Relaxed structures from a DFT study of the aqueous cleavage of the Si-O bond of Si(CH3)(OH)2-OSiH3 (a cluster model of a low-k organosilicate) by H3PO4; 4 further explicit waters

They can include metastable forms and fragments. Learned potentials proposed many of the starting structures.

The reactants' complex (1 C, 19 H, 11 O, 1 P and 2 Si atoms, singlet), relaxed in B3LYP-D4 in a continuum of water:
34
pbc="F F F"
C 2.602 2.432 1.341
Si 1.095 1.619 0.665
O 0.473 0.523 1.74
O 1.383 0.882 -0.782
O -0.078 2.714 0.399
Si -1.52 3.233 -0.194
O -2.021 -0.213 1.72
P -2.341 -1.167 0.512
O -3.812 -1.668 0.817
O -2.579 -0.324 -0.768
O -1.336 -2.261 0.362
O -0.667 -0.041 -2.366
O 1.168 -2.009 1.582
O 2.414 -1.598 -0.883
O 0.12 -2.638 -1.918
H 2.995 3.18 0.634
H 2.38 2.936 2.295
H 3.39 1.683 1.523
H 0.848 -0.411 1.753
H 1.875 0.018 -0.813
H -1.706 2.752 -1.583
H -2.626 2.739 0.659
H -1.512 4.714 -0.18
H -1.064 0.122 1.755
H -3.906 -2.21 1.621
H 0.054 0.398 -1.853
H -0.361 -0.974 -2.446
H -1.772 -0.192 -1.431
H 1.763 -1.989 0.801
H 0.286 -2.22 1.199
H 3.257 -1.848 -1.289
H 1.705 -2.077 -1.379
H -0.049 -3.473 -2.379
H -0.456 -2.634 -1.115

The products' complex (1 C, 19 H, 11 O, 1 P and 2 Si atoms, singlet), relaxed in B3LYP-D4 in a continuum of water:
34
pbc="F F F"
C 3.044 -0.778 1.409
Si 1.297 -0.377 1.02
O 0.261 -1.54 1.511
O 0.901 1.073 1.675
O -1.716 -2.33 -0.248
Si -2.436 -3.831 -0.214
O 1.177 -0.24 -0.645
P 0.197 0.043 -1.839
O -0.8 1.161 -1.359
O 1.059 0.696 -2.951
O -0.483 -1.2 -2.3
O -2.687 0.21 0.184
O 2.606 2.531 -2.144
O -1.622 1.431 2.41
O 1.641 3.33 0.246
H 3.165 -0.96 2.489
H 3.703 0.058 1.125
H 3.369 -1.679 0.866
H -0.47 -1.842 0.922
H 1.366 2.543 0.774
H -3.56 -3.889 -1.181
H -2.937 -4.01 1.166
H -1.45 -4.887 -0.546
H -0.045 1.239 1.962
H -1.572 0.837 -0.789
H -1.28 -2.006 -1.092
H -2.498 -0.757 0.122
H -3.606 0.327 -0.103
H 2.605 3.306 -2.728
H 1.688 1.467 -2.646
H -1.882 2.365 2.405
H -2.111 1.021 1.659
H 2.251 2.853 -1.268
H 0.825 3.834 0.11

An intermediate (1 C, 19 H, 11 O, 1 P and 2 Si atoms, singlet), relaxed in B3LYP-D4 in a continuum of water:
34
pbc="F F F"
C 1.175 2.486 0.612
Si 0.937 0.977 -0.462
O 1.494 -0.546 0.07
O -0.194 0.994 -1.728
O 2.275 1.163 -1.542
Si 3.523 2.124 -1.947
O 0.321 -0.938 2.372
P -0.949 -0.091 1.935
O -2.203 -0.907 1.991
O -1.11 1.033 3.057
O -0.64 0.547 0.593
O -3.707 -0.894 -0.259
O -1.776 -1.047 -1.937
O -1.751 -3.516 1.227
O -0.18 -2.67 -0.83
H 1.409 2.173 1.643
H 0.242 3.069 0.658
H 1.982 3.152 0.273
H 2.394 -0.742 -0.233
H 0.231 1.163 -2.583
H 3.065 3.487 -2.331
H 4.235 1.527 -3.106
H 4.492 2.268 -0.827
H 0.974 -0.961 1.615
H 0.459 -2.024 -0.458
H -0.363 1.655 3.111
H -2.577 -0.949 -1.297
H -3.227 -0.852 0.609
H -4.215 -0.071 -0.318
H -1.227 -0.192 -1.876
H -1.302 -3.987 1.945
H -1.955 -2.622 1.593
H -1.154 -1.775 -1.518
H -0.678 -3.035 -0.052

An intermediate (1 C, 19 H, 11 O, 1 P and 2 Si atoms, singlet), relaxed in B3LYP-D4 in a continuum of water:
34
pbc="F F F"
C 1.026 -1.2 2.085
Si -0.207 -0.427 0.937
O -1.567 0.393 1.469
O 0.749 1.345 1.269
O -1.155 -1.817 0.498
Si -2.411 -2.551 1.28
O 0.293 -0.15 -0.662
P -0.005 -0.568 -2.134
O -1.069 0.446 -2.688
O 1.197 -0.574 -3
O -0.675 -1.996 -2.048
O -0.482 3.203 -0.26
O 3.561 -0.421 -1.588
O -2.647 1.457 -0.862
O 3.304 1.228 0.564
H 1.012 -0.694 3.063
H 2.043 -1.089 1.675
H 0.828 -2.27 2.236
H -1.415 1.216 1.958
H 1.72 1.315 1.014
H -2.488 -3.946 0.786
H -3.695 -1.867 0.992
H -2.179 -2.556 2.745
H 0.352 2.069 0.708
H -1.749 0.788 -2.022
H -0.983 -2.156 -1.106
H -1.295 2.747 -0.566
H 0.019 3.386 -1.07
H 4.267 -0.164 -2.2
H 2.743 -0.467 -2.139
H -3.602 1.546 -1.004
H -2.527 1.013 0.008
H 3.402 0.661 -0.245
H 3.639 2.1 0.305
